DFT results

formula & space group & case & theory & remark & result \\
\hline
IrCo2NiGa4(11-20) slab & R-3m & 10.3 Å thick & HISS & - & density of states within about 0.2 eV of the Fermi level 0.236 states/eV per atom; spin polarisation near the Fermi level -0.04 %; largest spin moment on one atom 1.890 μB \\
Co3Ga2Sn2 & C2/m & - & GGA-PBEsol & doubtful: it relaxed to a cell whose proportions differ from the given one's by over 8% & magnetic moment 0.1 μB per atom \\
Ti4Nb2Mo(001) slab & P-1 & 6.0 Å thick & HLE17 & - & density of states within about 0.2 eV of the Fermi level 1.391 states/eV per atom \\
Sc2BiSbTe6 & Cm & neutral point defect Va_Sc (site 1 of 2), 30-atom simulation cell, with respect to the elemental phases & r2SCAN+D3(BJ)-ATM & - & formation energy 5.5 eV \\
LaInO & P4/nmm & - & GGA-PBEsol & - & density of states within about 0.4 eV of the Fermi level 0.426 states/eV per atom \\
Sn3Ge2Si7 & P3m1 & - & HSE & - & calculated widest gap near the Fermi level 0.700 eV; calculated gap between filled and empty levels 0.700 eV \\
Ti2V3Si4 & P21/c & (100) surface, 12.1 Å film & HISS & - & density of states within about 0.2 eV of the Fermi level 0.225 states/eV per atom \\
BaAgSi & P213 & point defect Sr_Ba, 1/8 substitution & r²SCAN & - & lattice constant a 6.885 Å; mean distance from the doped site to its 20 nearest neighbours 3.854 Å; change in volume per atom -0.907 % \\